Simulation summary

1. Tl2OsO5 (P21/c): r²SCAN bulk modulus B 23 GPa